[DFT (PBEsol)] ScMnPt2 (I4/mmm), (100) surface, 8.2 Å film: specific surface energy = 1.9 J/m2
[DFT-LDA] In2AlN3 (100) (I-4m2, tetragonal), 5.1 Å thick film (remark: doubtful: it includes the strain energy of another functional's geometry): specific surface energy = 2.0 J/m2
[r²SCAN+D4] Li2ZnSiS4 (100) (I-4, tetragonal), 13.8 Å thick film: specific surface energy = 0.7 J/m2
[r2SCAN meta-GGA] RbAgS3 (001) (C2/c, monoclinic), 3.5 Å thick film: specific surface energy = 0.2 J/m2
[PET-MAD-S 1.6 (machine-learned potential)] Cs2HgBr (001) (Cmcm, orthorhombic), 5.2 Å thick film: specific surface energy = 0.2 J/m2
[optB88-vdW] Nb8Mn (I4/mmm), (100) surface, 14.5 Å film (remark: doubtful: it includes the strain energy of another functional's geometry): specific surface energy = 2.6 J/m2
[r2SCAN meta-GGA] La2Ni2Zn (100) (Immm, orthorhombic), 4.3 Å thick film: specific surface energy = 0.9 J/m2
[DFT (PBEsol)] Rb2K2BeAs2 (11-20) (R-3m, rhombohedral), 11.4 Å thick film: specific surface energy = 0.3 J/m2
[r2SCAN meta-GGA] SrCaCr2O8 (I-4m2), (100) surface, 3.7 Å film: specific surface energy = 0.4 J/m2
[r²SCAN+SOC] HfIn2 (001) (I4_1/amd, tetragonal), 6.7 Å thick film (remark: doubtful: it includes the strain energy of another functional's geometry): specific surface energy = 1.3 J/m2
[BLYP] PtPdIn (010) (C2/m, monoclinic), 8.2 Å thick film (remark: doubtful: it includes the strain energy of another functional's geometry): specific surface energy = 0.8 J/m2
[DFT-LDA] CrRh2 (0001) (P6_3/mmc, hexagonal), 12.7 Å thick film (remark: doubtful: it includes the strain energy of another functional's geometry): specific surface energy = 1.8 J/m2
[r2SCAN meta-GGA] Nb2Co2GaSb (110) (I-42d, tetragonal), 6.1 Å thick film: specific surface energy = 2.3 J/m2
[rev-vdW-DF2] BaZnGa (11-20) (P6_3/mmc, hexagonal), 8.7 Å thick film (remark: doubtful: it includes the strain energy of another functional's geometry): specific surface energy = 0.8 J/m2
[GAM] Mg2Sc2Ir4B (101) (I4/mmm, tetragonal), 9.4 Å thick film (remark: doubtful: it includes the strain energy of another functional's geometry): specific surface energy = 1.6 J/m2
[PET-OMat-S (machine-learned potential)] B2 VRu (Pm-3m), (110) surface, 6.3 Å film: specific surface energy = 2.3 J/m2
[HSE06 hybrid DFT] VSi2O6 (001) (C2/c, monoclinic), 5.0 Å thick film (remark: doubtful: it includes the strain energy of another functional's geometry): specific surface energy = 1.5 J/m2
[HISS] Hg2Zn2S3Te (P3m1), (11-20) surface, 8.1 Å film (remark: doubtful: it includes the strain energy of another functional's geometry): specific surface energy = 0.1 J/m2
[DFT (PBEsol)] WSi2C3 (100) (I-4m2, tetragonal), 9.3 Å thick film: specific surface energy = 1.9 J/m2
[DFT (PBEsol)] La3Pd (Cmcm), (110) surface, 7.3 Å film: specific surface energy = 1.0 J/m2
[EAM (force field)] Pt2AuAg8 (001) (C2/m, monoclinic), 18.3 Å thick film: specific surface energy = 1.7 J/m2
[HSE12] ordered In0.8Al0.2N (100) (I-4m2, tetragonal), 6.9 Å thick film (remark: doubtful: it includes the strain energy of another functional's geometry): specific surface energy = 1.6 J/m2
[r2SCAN meta-GGA] Mg2Rh3Si (010) (Cmmm, orthorhombic), 12.7 Å thick film: specific surface energy = 1.9 J/m2
[r²SCAN+rVV10] MgNi6Ga8 (0001) (R-3, rhombohedral), 9.6 Å thick film: specific surface energy = 1.8 J/m2
[r2SCAN meta-GGA] B8 MgTe (11-20), 12.5 Å thick film: specific surface energy = 0.3 J/m2
[HSEsol] ZrPd5Zn4 (P4/mmm), (101) surface, 11.8 Å film (remark: doubtful: it includes the strain energy of another functional's geometry): specific surface energy = 1.8 J/m2
[MS1] TaIr3 (0001) (R-3m, rhombohedral), 11.1 Å thick film (remark: doubtful: it includes the strain energy of another functional's geometry): specific surface energy = 3.0 J/m2
[PET-OMAD-S (machine-learned potential)] AlB2-type ScZn2 (11-20), 8.6 Å thick film: specific surface energy = 1.5 J/m2
[HSE06 hybrid DFT] Au2Cu8Si (100) (C2/m, monoclinic), 6.3 Å thick film (remark: doubtful: it includes the strain energy of another functional's geometry): specific surface energy = 1.3 J/m2
[SevenNet-l3i5 (machine-learned potential)] WCo2Pt (100) (I-4m2, tetragonal), 5.5 Å thick film: specific surface energy = 2.9 J/m2
[HSE06 hybrid DFT] Sc5Co (C2/m), (100) surface, 15.2 Å film (remark: doubtful: it includes the strain energy of another functional's geometry): specific surface energy = 1.2 J/m2
[DFT (PBEsol)] YNi2Sb2 (100) (P4/nmm, tetragonal), 8.7 Å thick film: specific surface energy = 0.9 J/m2